Calculations on orthorhombic SrB$_5$O$_7$F$_3$ [Cmc2$_1$] with r2SCAN (remark: without LO-TO splitting) yield a highest phonon wavenumber at q = 0 (without LO–TO splitting) of 1459 cm^-1. Calculations on double perovskite Ba$_2$ZnOsO$_6$ with r2SCAN yield a formation energy per atom of -2.1 eV per atom. Calculations on rhombohedral LiScS$_2$ [R-3m] with r2SCAN + SOC yield an intrinsic S$_{aa}$(900 K) of -226 μV/K and an undoped thermopower at 900 K with ∇T along c of -177 μV/K. With r2SCAN+rVV10, we obtain for MgZnSe2 [Pmc21] (at 300 K) a 50% thermal conductivity accumulation frequency of 45 cm^-1 and a 90% thermal conductivity accumulation frequency of 92 cm^-1. With r2SCAN, we obtain for orthorhombic nickel monoboride [Cmcm] (at 600 K) a Λ$_{median}$ of heat-carrying phonons of 16 nm, a v$_{median}$ of heat-carrying phonons of 3.5 km s⁻¹ and a median lifetime of heat-carrying phonons of 4.3 ps. With r2SCAN, we obtain for rhombohedral HfP$_2$Se$_6$ [R3] (remark: signs depend on the cell's orientation) a second harmonic generation (SHG) coefficient d$_{22}$ of -8.56 pm/V, a second harmonic generation (SHG) coefficient d$_{33}$ of 2.98 pm/V, a second harmonic generation (SHG) coefficient d$_{11}$ of 0.84 pm/V and a second harmonic generation (SHG) coefficient d$_{31}$ of -0.67 pm/V. With r2SCAN+U, we obtain for FeMoO4Cl [P4/nmm, #129] a magnetic moment of 0.0 μ_B/atom. Calculations on p-type carriers in monoclinic lanthanum(III) phosphate [P2$_1$/c] with HSE06 + SOC yield a Seebeck coefficient S at T = 600 K and doping concentration 1e+18 cm⁻³ of 761 μV/K, a Seebeck coefficient S at T = 600 K and doping concentration 1e+19 cm⁻³ of 562 μV/K, a Seebeck coefficient S at T = 600 K and doping concentration 1e+20 cm⁻³ of 366 μV/K and a Seebeck coefficient S at T = 600 K and doping concentration 1e+21 cm⁻³ of 179 μV/K. Calculations on orthorhombic bismuth oxysulphide [Pnnm] with r2SCAN (remark: without LO-TO splitting) yield a highest phonon wavenumber at q = 0 (without LO–TO splitting) of 546 cm^-1. Calculations on orthorhombic Ba$_3$Al$_2$As$_4$ [Pnma] with r2SCAN+rVV10 yield a Ba RMS displacement per axis at 298 K of 0.111 Å, an Al RMS displacement per axis at 298 K of 0.097 Å and an As RMS displacement per axis at 298 K of 0.101 Å. With r2SCAN+U and HSE06, we obtain for trirutile nickel(II) antimonate an optical dielectric constant of 4.09, an ε$_{ion}$ of 5.85, a n of 2.02, a double refraction of 0.100, an electronic zero-frequency reflectivity R(0) of 0.114 and an optical polarizability of 12.2 Å³ per formula unit. Calculations on ZnSeO3 [Pnma] with r2SCAN yield a highest longitudinal-optic (LO) polar mode frequency of 798 cm^-1.